Simulation summary

TaV2Ge2 [P4/mbm] (+2% uniaxial strain along [100]) was studied in LDA, where its density of states within about 0.2 eV of the Fermi energy equals 0.780 states/eV per atom, its strain energy per atom equals -0.455 meV/atom and its σ (uniaxial, tension positive) equals 1.838 GPa.